Within r²SCAN, cleavage through a sheet of Bi on Cu sites in the (111) plane of cubic Cu (space group Fm-3m) (Γ_Bi = 9.04 nm⁻² (1 per 2 primitive 2D cells), cell charge q = 0, cleaved between atomic planes spaced by 2.06 Å) (remark: the guests by themselves already part the crystal) is found to have an unrelaxed separation energy at an opening displacement of 0.25 Å of 0.063 J/m^2, an unrelaxed separation energy at an opening displacement of 0.45 Å of 0.173 J/m^2, an unrelaxed separation energy at an opening displacement of 0.51 Å of 0.209 J/m^2, an unrelaxed separation energy at an opening displacement of 0.65 Å of 0.295 J/m^2, an unrelaxed separation energy at an opening displacement of 0.9 Å of 0.440 J/m^2 and an unrelaxed separation energy at an opening displacement of 1.4 Å of 0.657 J/m^2. Within r²SCAN+rVV10, silicon and cerium co-doped Hf0.5Zr0.5O2, monoclinic P21/c polymorph, 6.25% and 6.25% of cation sites respectively (fully relaxed, single Hf14Zr14Si2Ce2O64 SQS) (remark: not checked against measurements; the monoclinic phase is strongly distorted) is found to have a shortest cell edge in the pseudocubic setting of 5.132 Å, a pseudocubic lattice parameter bpc, with apc ≤ bpc ≤ cpc of 5.132 Å and a largest of the three pseudocubic cell lengths of 5.374 Å. A free-standing 1.91 nm thick (001) film of orthorhombic Rh1 Si1 (space group Pnma) (24-atomic-layer slab, Si-terminated on both sides, unrelaxed spacing of 0.93 Å to the subsurface Rh layer) was studied in r²SCAN (remark: not checked against measurements), where its excess energy with respect to bulk at 0 K equals 0.200 eV atom⁻¹ and its (E − E_bulk)/A at 0 K (A the nominal surface area) equals 2.24 J/m^2. one Cl atom on a free-standing graphene sheet with the six carbons of one ring removed was studied in r²SCAN+rVV10 (remark: r2SCAN+rVV10 missed the one such barrier measured; a lower site may be missing; the atom falls into the opening, which then holds it; a hop in from further out wasn't calculated; leaving the opening costs more), where its penetration barrier through the sheet from the landing site equals 0.00 eV. The etch step (*N)2(*NH)SiF + HF(g) + HF(g) → (*N)(*NH)SiF2 + *NH + HF(g) (HF breaking the Si-N back bond (to *N), with a second HF as the proton's relay) on a-Si3N4 (NH2 areal density = 4.3 nm⁻², NH areal density = 4.3 nm⁻²) (at the Si atom initially bonded to one F (1.61 Å) and three N (1.70, 1.78, 1.82 Å), 1.78 Å bond cleaved, 1.16 nm² surface cell) was studied in rev-vdW-DF2//r²SCAN+rVV10 (remark: not checked against measurements; one patch of a glass that a learned potential made; one site of one small amorphous model; the surface is metastable, as it has a lower form), where its reaction energy E_rxn (separated reactants to separated products, best of the sites sampled) equals -1.90 eV. Within GGA-PBEsol, randomly placed Co atoms on Si sites in orthorhombic Co2 Si1 (space group Pnma) (9% of Si sites or 3.1 defects per 100 total sites, initial magnetic moments parallel) is found to have a d_min(Si–Si) of 2.99 Å, a d_min(Si–Co) of 2.25 Å and a d_min(Co–Co) of 2.29 Å. Substitutional niobium on the gallium site (Nb_Ga) in 3C-GaP was studied in DD-RSH-CAM (remark: less sure for a partly filled d or f shell; a charge may not be stable), where its double donor level (+2/+1) above Ev equals 0.07 eV and its double donor level (+2/+1) below Ec equals 2.24 eV. W replacing Ni at the Σ9 (221) symmetric tilt boundary about [1-10] in CsCl-type NiAl (one solute per 0.74 nm² of boundary area) was studied in GGA-PBEsol (remark: not checked against measurements), where its lowest segregation energy, referenced to a substitutional site in bulk NiAl (negative values favour segregation) equals -0.72 eV. Within r²SCAN+rVV10, a metal-ferroelectric-metal stack of (001)-oriented P4mm PbZr0.5Ti0.5O3 and Pt(001) electrodes at zero bias (16 cation planes thick, ending in (Zr,Ti)O2 below and PbO above, ordered alloy, fcc Pt strained to fit the film, abrupt single-domain model, polarized away from the top interface, at the interface that the polarization points toward) (remark: not checked against measurements) is found to have a d_int (last cation plane of the film to first plane of the electrode) of 2.14 Å, a rumpling of the electrode's first atomic plane of 0.17 Å, a Q_Bader/A of the electrode's nearer half of -2.40 e/nm², a mean Bader charge q_Bader of the film's outermost O of -1.22 e and a furthest extent of the film's oxygen beyond its last cation layer towards the electrode of -0.18 Å. Substitutional selenium on the oxygen site (Se_O) in orthorhombic O3 Pb1 Zr1 (space group Pbam) (4f site, 2 Zr at ⟨d⟩ = 2.05 Å, most favourable chemical-potential limit: Δμ(Se) = -0.32 eV, Δμ(O) = -1.47 eV) was studied in r²SCAN with HSE06 band edges (remark: a lower state may be missing; not checked against measurements), where its energy of formation for net charge -3 with the electron chemical potential at the VBM equals 13.97 eV, its energy of formation for net charge -4 with the electron chemical potential at the VBM equals 17.54 eV and its defect formation energy with EF halfway between the VBM and CBM equals 2.98 eV. Within r²SCAN, N-on-O substitution near the SiO2/polar GaN interfaces (6.0 Å into amorphous SiO2 from interface 2 (N face, (000-1), of GaN), site bonded to 2 Si) (remark: one site in one model; a lower electronic state wasn't relaxed; includes a wider rearrangement of the stack; not converged with the cell's size; the same calculation in HSE06 missed its lab check) is found to have an effective correlation energy U for defect charge q = +2 of 1.08 eV. thermal (plasma-free) ALD of Ir on Ir(111), IrH(PF3)4 + O2 chemistry (doses: 10 Pa for 2 s then 100 Pa for 10 s, with 5 s purges) was studied in a mean-field microkinetic model on r²SCAN+rVV10//rev-vdW-DF2 (worse than guessing on published processes) (remark: this model missed its lab check; unlimited, CVD-like growth from an endless supply of gas; not yet steady), where its net Ir loading per cycle at T = 300 °C equals 0.82 atoms/nm². nitrogen on the oxygen site near the interface of a-HfO2 on a-InGa3Zn2O8 (5.5 Å into the amorphous HfO2 from interface 1, at a site bonded to 4 Hf, Fermi level at the VBM of amorphous InGa3Zn2O8, against N2 molecules and O2 molecules) was studied in HISS (remark: one site in one model; not checked against measurements), where its formation energy of the defect with charge q = 0 equals 5.34 eV and its formation energy of the defect with charge q = -1 equals 8.48 eV. Within HSE06 on r²SCAN geometries, an O atom (bonded to 2 Ga at 1.77 to 1.80 Å) in amorphous oxide of Ga and Zn in the atomic ratio 5:1 (melt-quench model no. 7, without defects) (remark: such values missed their lab check; a learned potential made the glass) is found to have a ¹⁷O QCC (C_Q) of -5.03 MHz. the reaction of the NH2O⁻ anion with GeH3–SiH3 (model compound for SiGe) that cleaves the Ge–Si linkage in water (3 additional explicit water molecules, 1 M etchant, direct pathway without adduct formation) was studied in ωB97M-V/SMD//B3LYP-D4 (remark: this method missed its lab check; the change with temperature is unreliable; ωB97M-V's barriers for Ge and SiGe are far above those from measured etch rates), where its Gibbs free energy of activation ΔG‡ at 80 °C for the greatest climb from the reactants or any previously reached minimum equals 127.9 kJ/mol and its log10 k (Eyring, per bond, k in s⁻¹, 80 °C, 1 M etchant) equals -6.0. Within RPBE on r²SCAN geometries, Pd on Hf's site in HfN (space group Fm-3m) (rich limits set by the pure elements or spontaneous vacancies, ignoring other compounds) (remark: not checked against measurements) is found to have a solution energy of Pd under Hf-rich conditions, relative to bulk Pd of 3.02 eV and a solution energy of Pd under N-rich conditions, relative to bulk Pd of 2.25 eV. Substitutional iridium on the indium site (Ir_In) in c-In2O3 (charge +2, spin 1, on the In site with 6 O at a mean 2.18 Å, about Ci symmetry, nucleus: In with 6 O at 2.12 to 2.28 Å, 3.37 Å from the atom with the most spin, mean of 2 alike) was studied in DD-PBE0 on HSE06 geometries, where its ¹¹⁵In nuclear quadrupole coupling constant equals 160 MHz and its N↑ − N↓ in the atom's Voronoi cell equals -0.001 electrons. gaseous Mn(iPr-amd)2 (name: bis(N,N'-diisopropylacetamidinato)manganese) was studied in ωB97X-D3(BJ), where its zero-point energy equals 13.346 eV. Within HSE06 (relaxed in HSE06), an O vacancy with one H inside, in amorphous InSbO (cation ratio In:Sb = 5:1) (remark: a learned potential made the glass; not checked against measurements; leaves out levels buried in the valence band; some of its traps are shallow in r2SCAN, and may ionise in a larger cell) is found to have a site-to-site spread (SD) of the occupied defect Kohn-Sham eigenvalue, charge state -1 of 0.22 eV. Within optB88-vdW//rev-vdW-DF2, the reaction NbBr5* → NbBr4* + Br* on Si-terminated NbSi2(10-12) precovered with 6.5 CH3 per nm² (surface cell area 1.53 nm²) (remark: the same calculation in rev-vdW-DF2 missed its lab check on clean surfaces' barriers; the barrier may be far too high, as the path may not begin at the reactant's lowest pose; the surface itself rearranges; the layer rearranges into a higher form than its reference, and a lower one may exist; may include a further rebuilding of the surface; any barrier to entering the layer is left out; only an estimate, as no saddle converged) is found to have an Ea,app (from the gas-phase reactant) of -0.09 eV. A hydrogen interstitial neighboring substitutional oxygen on the arsenic site (H_i–O_As) in zinc blende GaAs (charge 0, C3v symmetry, local vibrational mode: the 2nd highest of 4, shared by the defect's O and H, 2-fold degenerate) was studied in PBEsol at r²SCAN's lattice (remark: the cell may be too small), where its vibrational wavenumber in the harmonic approximation using a cell with 64 sites and a single k point equals 445 cm^-1. Within rev-vdW-DF2//r²SCAN+rVV10, the etch step (*Ge)SiCl3 + *Si-Cl → *Ge-*Si + SiCl4(g), where the two that stay were already bonded before the step (SiCl4 leaving, with a neighbour's Cl; once the site has reacted with 2 Cl2; Ge in place of two of the site's Si neighbours) on Si(100)-(2×1):Cl with one Cl on each dimer atom (1.18 nm² surface cell) (remark: r2SCAN+rVV10 missed its lab check on desorption; a better way to the gas may need less; includes the strain of a crowded layer) is found to have a desorption energy of the gaseous reaction product of -0.06 eV. Within CCSD(T)//ωB97X-D3(BJ), the gas-phase dissociative ionization e⁻ + GaBr3(SMe2) → GaBr2(SMe2)⁺ + Br + 2 e⁻ (remark: not checked against measurements) is found to have a thermochemical threshold at 0 K of 10.14 eV. Within r²SCAN-D4/SMD//B3LYP-D4 with no outer waters, the aqueous conversion of [BaF(OH)(H2O)4] (roughly pentagonal pyramidal, singlet) to [BaF(OH)(H2O)3] (trigonal bipyramidal, singlet) (mass-balanced with liquid-phase water) (remark: not checked against measurements) is found to have a standard-state Gibbs free energy change (25 °C) of 9.3 kJ/mol. Within binary-encounter-Bethe (BEB) theory on G0W0 levels//ωB97X-D3(BJ), gaseous LaMe2 (name: dimethyllanthanum) (remark: not checked against measurements) is found to have a total electron ionization cross section at 50 eV of 15.1 Å², a total electron ionization cross section at 70 eV of 15.0 Å², a total electron ionization cross section at 100 eV of 13.9 Å², a total electron ionization cross section at 200 eV of 10.3 Å², a total electron ionization cross section at 500 eV of 5.79 Å² and a total electron ionization cross section at 1000 eV of 3.44 Å². Within HSE, W on Hf's site next to a vacancy of Hf in monoclinic HfO2 (space group P21/c) (net spin 0 μB at charge 0 and 1 μB at charge -1) (remark: one charge is never the lowest (negative U); such values missed their lab check) is found to have a Franck–Condon relaxation energy in charge state -1 after a vertical transition from charge state 0 of 3.11 eV. the elementary step CH3CH2I* → C2H5* + I* on Rh(111) precovered with 1.9 cyclopentadienyl groups per nm² (surface cell area 1.57 nm²) was studied in rev-vdW-DF2 (remark: this method missed its lab check on clean surfaces' barriers; the clean surface's cell may differ in width), where its change in transition-state energy from the clean surface, with both energies relative to the gas equals 0.19 eV. The reaction Si-O + NH3 → Si-NH2 + H-O of one molecule with one Si-O bond in amorphous Hf2Si2O5N2 (at one 1.61 Å bond picked for a low transition state, with the attacked Si bonded to 3 O and 1 N, and the leaving O to 1 Si and 1 Hf at an angle of 166° to the bond, at the transition state) was studied in r²SCAN+rVV10 (remark: a learned potential made the glass; other bonds change too; the highest of 2 saddles; the attacked bond doesn't fully break; a higher saddle may lie on the way), where its q_Bader(attacked Si) equals 3.18 e, its atoms-in-molecules (AIM) net charge of the leaving oxygen equals -1.46 e, its AIM charge on the nitrogen atom from the reactant molecule equals -1.47 e and its q_Bader(transferred H) equals 0.63 e. Within harmonic transition-state theory on rev-vdW-DF2, H2O* dissociation to OH* and H* on the Ru(10-15) surface with 1.8 preadsorbed EtCp ligands per nm² (surface cell area 1.69 nm²) (remark: this method missed its lab check on clean surfaces' barriers; any barrier to entering the layer is left out) is found to have a decadic logarithm of the reactive sticking coefficient at 300 °C in the absence of blocking by the layer of -0.9. Within r²SCAN + one-dimensional multiphonon theory with HSE06 coupling, a gallium vacancy defect neighboring substitutional aluminum on the gallium site (Vac_Ga–Al_Ga) in alpha-GaN (overall spin moment 1 μB when the defect charge is -2, 0 μB when it is -3) (remark: such values missed their lab check badly, and real capture can be far faster) is found to have a direct MPE electron capture cross section at room temperature (initial charge -2) of 3.8e-20 cm². gaseous CoCp(PMe3) (name: (cyclopentadienyl)(trimethylphosphine)cobalt) was studied in r²SCAN-D4//ωB97X-D3(BJ) (remark: not checked against measurements), where its vertical IP equals 6.09 eV and its AIE equals 5.95 eV. Within ωB97X-D3(BJ), gaseous Ni(CO)3(PMe3)⁻ (doublet, in loosely held pieces, anion of: tricarbonyl(trimethylphosphine)nickel) (remark: the ion is at best metastable) is found to have a zero-point energy of 3.733 eV.